Computed values

amorphous oxide with a metal composition of In:Ga:Zn = 1:4:1, Ga atom (bonded to 4 O; 2.92 Å from the defect) at an O vacancy (charge +2; the missing O was bonded to 1 In, 1 Ga and 1 Zn; nearest metals Ga at 2.4 Å, Zn at 2.6 Å, In at 2.6 Å, Ga at 2.8 Å and Ga at 2.9 Å) by LAK on r2SCAN geometries (remark: such values missed their lab check; a learned potential made the glass) => quadrupole coupling C_Q of ⁷¹Ga -25.0 MHz
amorphous Ga-Zn-O with Ga:Zn = 1:1, Ga atom (bonded to 4 O; 3.94 Å from the defect) at interstitial H (charge -1; as a hydroxyl; nearest metals Zn at 2.2 Å, Zn at 2.4 Å, Ga at 2.5 Å, Ga at 3.0 Å and Ga at 3.0 Å) by LAK on r2SCAN geometries (remark: such values missed their lab check; a learned potential made the glass; metals trap two of the electrons; includes a lasting rearrangement of the glass) => quadrupole coupling C_Q of ⁷¹Ga 9.8 MHz
amorphous In-Ga-O with In:Ga = 1:2, Ga atom (bonded to 4 O; to 5 O without the defect; 2.92 Å from the defect) at an O vacancy (charge 0; the missing O was bonded to 3 Ga; nearest metals Ga at 1.5 Å, In at 2.2 Å, Ga at 2.8 Å, Ga at 2.9 Å and Ga at 3.4 Å) by r²SCAN (remark: such values missed their lab check; a learned potential made the glass) => quadrupole coupling C_Q of ⁷¹Ga -26.1 MHz, field-gradient asymmetry η 0.89
amorphous oxide with a metal composition of In:Ga:Zn = 1:1:2, Ga atom (bonded to 4 O; 3.28 Å from the defect) at an O vacancy (charge +2; the missing O was bonded to 1 Ga and 2 Zn; nearest metals Zn at 2.4 Å, Zn at 2.5 Å, Ga at 3.0 Å, Zn at 3.1 Å and Ga at 3.3 Å) by LAK on r2SCAN geometries (remark: such values missed their lab check; a learned potential made the glass) => quadrupole coupling C_Q of ⁷¹Ga 7.6 MHz
amorphous Ga-Zn-O with Ga:Zn = 2:1, Ga atom (with a share of the trapped electrons; neighbours O at 1.84, 1.91 and 2.28 Å; nearest metal Zn at 2.36 Å; 3.2 Å from the defect) at interstitial H (charge -1; as a hydroxyl; nearest metals Ga at 2.4 Å, Zn at 2.5 Å, Zn at 2.6 Å, Zn at 2.6 Å and Ga at 2.7 Å) by HSE06 on r2SCAN geometries (remark: such values missed their lab check; a learned potential made the glass; metals trap two of the electrons; includes a lasting rearrangement of the glass) => quadrupole coupling C_Q of ⁷¹Ga 44.2 MHz, field-gradient asymmetry η 0.85
amorphous InGaZnO4 generated with a cooling rate of 3 K/ps, Ga atom (neighbours O at 1.82, 1.83, 1.88 and 1.96 Å; nearest metal Zn at 2.91 Å; 2.09 Å from the defect) at an O vacancy (charge +2; the missing O was bonded to 2 In and 1 Ga; nearest metals In at 2.0 Å, Ga at 2.1 Å, Ga at 2.5 Å, In at 2.7 Å and Ga at 3.3 Å) by r²SCAN (remark: such values missed their lab check; a learned potential made the glass) => quadrupole coupling C_Q of ⁷¹Ga 32.4 MHz, field-gradient asymmetry η 0.72
amorphous In-Ga-O with In:Ga = 1:1, Ga atom (bonded to 4 O; 3.00 Å from the defect) at interstitial H (charge +1; as a hydroxyl; nearest metals Ga at 2.4 Å, Ga at 2.4 Å, In at 2.8 Å, In at 2.9 Å and Ga at 3.0 Å) by HSE06 on r2SCAN geometries (remark: such values missed their lab check; a learned potential made the glass; includes a lasting rearrangement of the glass) => quadrupole coupling C_Q of ⁷¹Ga 18.8 MHz
amorphous In-Ga-O with In:Ga = 1:5, Ga atom (bonded to 5 O; to 4 O without the defect; 3.68 Å from the defect) at an O vacancy holding one H (charge +1; as H on metal; the missing O was bonded to 3 Ga; nearest metals Ga at 1.8 Å, Ga at 2.0 Å, Ga at 2.1 Å, Ga at 3.1 Å and Ga at 3.6 Å) by r²SCAN (remark: such values missed their lab check; a learned potential made the glass) => quadrupole coupling C_Q of ⁷¹Ga 28.7 MHz, field-gradient asymmetry η 0.71
amorphous In-Ga-Zn oxide (In:Ga:Zn = 2:1:3), Ga atom (bonded to 4 O at 1.81 to 1.86 Å), defect-free, quenched sample 5 by LAK on r2SCAN geometries (remark: such values missed their lab check; a learned potential made the glass) => quadrupole coupling C_Q of ⁷¹Ga 18.3 MHz
amorphous Ga-Zn-O with Ga:Zn = 5:1, Ga atom (bonded to 4 O; 3.69 Å from the defect) at an O vacancy (charge 0; the missing O was bonded to 3 Ga; nearest metals Ga at 1.4 Å, Ga at 1.6 Å, Ga at 2.6 Å, Ga at 3.3 Å and Ga at 3.3 Å) by r²SCAN (remark: such values missed their lab check; a learned potential made the glass; includes a lasting rearrangement of the glass) => quadrupole coupling C_Q of ⁷¹Ga -17.3 MHz, field-gradient asymmetry η 0.59
amorphous oxide with a metal composition of In:Ga:Zn = 1:2:1, Ga atom (bonded to 5 O; 3.66 Å from the defect) at an O vacancy (charge +2; the missing O was bonded to 2 In, 1 Ga and 1 Zn; nearest metals In at 2.3 Å, In at 2.5 Å, Ga at 2.5 Å, Zn at 2.5 Å and In at 3.3 Å) by LAK on r2SCAN geometries (remark: such values missed their lab check; a learned potential made the glass) => quadrupole coupling C_Q of ⁷¹Ga 13.1 MHz
amorphous Ga-Zn-O with Ga:Zn = 1:2, Ga atom (neighbours O at 1.83, 1.88 and 1.89 Å; H at 1.62 Å; nearest metal Zn at 2.82 Å; 1.62 Å from the defect) at an O vacancy holding one H (charge -1; as H on metal; the missing O was bonded to 1 Ga and 3 Zn; nearest metals Ga at 1.8 Å, Zn at 2.1 Å, Zn at 2.2 Å, Zn at 2.8 Å and Zn at 3.2 Å) by LAK on r2SCAN geometries (remark: such values missed their lab check; a learned potential made the glass; metals trap two of the electrons, and in HSE06 such forms are almost never as stable as charge +1) => quadrupole coupling C_Q of ⁷¹Ga 14.0 MHz, field-gradient asymmetry η 0.40
amorphous In-Ga-O with In:Ga = 2:1, Ga atom (bonded to 4 O at 1.83 to 1.93 Å), defect-free, quenched sample 6 by r2SCAN with semicore states (remark: such values missed their lab check; a learned potential made the glass) => quadrupole coupling C_Q of ⁷¹Ga 29.9 MHz
amorphous-phase Ga2O3, Ga atom (bonded to 5 O; 2.77 Å from the defect) at an O vacancy (charge +2; the missing O was bonded to 3 Ga; nearest metals Ga at 1.8 Å, Ga at 2.1 Å, Ga at 2.4 Å, Ga at 2.8 Å and Ga at 3.3 Å) by LAK on r2SCAN geometries (remark: such values missed their lab check; a learned potential made the glass; the structure isn't a minimum in HSE06; includes a lasting rearrangement of the glass) => quadrupole coupling C_Q of ⁷¹Ga 18.8 MHz
amorphous Ga-Zn oxide (Ga:Zn = 1:5), Ga atom (bonded to 4 O; 3.96 Å from the defect) at interstitial H (charge +1; as a hydroxyl; nearest metals Zn at 2.5 Å, Zn at 2.5 Å, Zn at 2.6 Å, Zn at 2.8 Å and Zn at 2.9 Å) by r²SCAN (remark: such values missed their lab check; a learned potential made the glass; includes a lasting rearrangement of the glass) => quadrupole coupling C_Q of ⁷¹Ga 18.4 MHz, field-gradient asymmetry η 0.73
amorphous oxide with a metal composition of In:Ga:Zn = 3:2:1, Ga atom (bonded to 4 O; 3.69 Å from the defect) at interstitial H (charge -1; as a hydroxyl; nearest metals In at 2.6 Å, Zn at 2.6 Å, In at 2.7 Å, Ga at 2.8 Å and Ga at 3.0 Å) by r²SCAN (remark: such values missed their lab check; a learned potential made the glass; it may ionize in a larger cell; metals trap two of the electrons, and in HSE06 such forms are almost never as stable as charge +1) => quadrupole coupling C_Q of ⁷¹Ga 16.0 MHz, field-gradient asymmetry η 0.47
amorphous oxide with a metal composition of In:Ga:Zn = 1:3:2, Ga atom (bonded to 5 O; 3.68 Å from the defect) at an O vacancy with one H 3.9 Å away (charge -1; as H on metal; the missing O was bonded to 1 Ga and 3 Zn; the metals nearest to the vacant site are Ga at 1.6 Å, Zn at 1.6 Å, Ga at 2.0 Å, Ga at 3.2 Å and Ga at 3.3 Å) by r²SCAN (remark: such values missed their lab check; a learned potential made the glass; it may ionize in a larger cell; metals trap two of the electrons, and in HSE06 such forms are almost never as stable as charge +1) => quadrupole coupling C_Q of ⁷¹Ga 35.5 MHz, field-gradient asymmetry η 0.31
amorphous oxide with a metal composition of In:Ga:Zn = 2:3:1, Ga atom (bonded to 4 O and 1 H; to 5 O without the defect; 1.92 Å from the defect) at an O vacancy holding one H (charge -1; as H on metal; the missing O was bonded to 1 In, 2 Ga and 1 Zn; nearest metals Zn at 1.6 Å, Ga at 2.0 Å, Ga at 2.1 Å, In at 2.5 Å and Ga at 2.9 Å) by HSE06 on r2SCAN geometries (remark: such values missed their lab check; a learned potential made the glass; it may ionize in a larger cell; metals trap two of the electrons, and in HSE06 such forms are almost never as stable as charge +1) => quadrupole coupling C_Q of ⁷¹Ga 23.7 MHz
amorphous In-Ga-Zn oxide (In:Ga:Zn = 1:3:6), Ga atom (neighbours O at 1.80, 1.80 and 1.81 Å; H at 1.67 Å; nearest metal Ga at 3.05 Å; 1.67 Å from the defect) at an O vacancy holding two H (charge 0; as two H on metals; the missing O was bonded to 2 Ga and 1 Zn; nearest metals Ga at 1.8 Å, Ga at 1.9 Å, Zn at 2.5 Å, Ga at 2.6 Å and Zn at 3.2 Å) by LAK on r2SCAN geometries (remark: such values missed their lab check; a learned potential made the glass) => quadrupole coupling C_Q of ⁷¹Ga 15.7 MHz, field-gradient asymmetry η 0.47